DFT results

According to ωB97X-D3(BJ), the saddle point for the gas-phase GeCl$_{2}$ + H → GeCl + HCl abstraction reaction (doublet PES) has a Ge-Cl distance (breaking bond) of 2.50 Å, a Ge-Cl Mayer bond order (breaking bond) of 0.59, a H-Cl distance (forming bond) of 1.60 Å and a H-Cl Mayer bond order (forming bond) of 0.46.

According to ωB97X-D3(BJ), gaseous GeCl2I2⁻ (doublet, anion of: dichlorodiiodogermane) has a Ge-Cl distance (center to ligand) of 2.216 Å, a Ge-I distance (center to ligand) of 2.708 Å, a Cl-Ge-Cl angle of 101 degrees, a Cl-Ge-I angle of 102 degrees and a I-Ge-I angle of 141 degrees.

At the ωB97X-D3(BJ) level, gaseous GeCl2(NEt2)⁺ (singlet, cation of: dichloro(diethylamido)germanium) (remark: the ion is at best metastable) shows a Ge-Cl distance (center to ligand) of 2.056 Å, a Ge-N distance of 1.726 Å, a Cl-Ge-Cl angle of 118 degrees and a Cl-Ge-N angle of 121 degrees.

At the ωB97X-D3(BJ) level, the ligand redistribution GeCl$_{4}$(g) + Si$_{2}$H$_{6}$(g) → GeHCl$_{3}$(g) + SiH$_{3}$SiH$_{2}$Cl(g) shows a Ge-Cl distance (reacting bond in the first reactant) of 2.11 Å, a Ge-Cl Mayer bond order (reacting bond in the first reactant) of 1.12, a Hirshfeld charge on the Ge in the first reactant of 0.42 e, a Si-H distance (reacting bond in the second reactant) of 1.49 Å, a Si-H Mayer bond order (reacting bond in the second reactant) of 0.95 and a Hirshfeld charge on the Si at the reaction site in the second reactant of 0.2 e.

At the ωB97X-D3(BJ) level, the product-side complex on the gas-phase ligand-exchange pathway from GeCl$_{4}$ + Al(C$_{2}$H$_{5}$)$_{3}$ to GeCl$_{3}$CH$_{2}$CH$_{3}$ + Al(C$_{2}$H$_{5}$)$_{2}$Cl (spin multiplicity 1) shows a Ge-Cl distance (bond that the reaction breaks) of 3.52 Å, a Ge-Cl Mayer bond order (bond that the reaction breaks) of 0.06, a Al-C distance (bond that the reaction breaks) of 4.51 Å, a Al-C Mayer bond order (bond that the reaction breaks) of 0.00, a Ge-C distance (bond that the reaction forms) of 1.92 Å and a Ge-C Mayer bond order (bond that the reaction forms) of 1.06.

At the ωB97X-D3(BJ) level, gaseous GeCl3(O2CH) (name: trichloro(formato)germane) shows a Ge-Cl distance (center to ligand) of 2.106 Å, a shortest Ge-O distance (center to ligand) of 1.795 Å, a longest Ge-O distance (center to ligand) of 2.860 Å, a smallest Cl-Ge-Cl angle of 109 degrees, a largest Cl-Ge-Cl angle of 112 degrees and a smallest Cl-Ge-O angle of 84 degrees.

At the ωB97X-D3(BJ) level, gaseous GeCl2(py)⁻ (doublet, anion of: dichloro(pyridine)germanium) shows a Ge-Cl distance (center to ligand) of 2.294 Å, a Ge-N distance of 1.945 Å, a Cl-Ge-Cl angle of 95 degrees, a smallest Cl-Ge-N angle of 95 degrees and a largest Cl-Ge-N angle of 96 degrees.

At the ωB97X-D3(BJ) level, gaseous GeCl(OMe)⁻ (doublet, anion of: chloro(methoxo)germanium) shows a Ge-Cl distance of 2.369 Å, a Ge-O distance of 1.856 Å and a Cl-Ge-O angle of 97 degrees.